Computed values

## TiSnO4 [R-3m]
DFT (LDA) results
remark: doubtful: it includes the strain energy of another functional's geometry
formation energy per atom: -2.53 eV per atom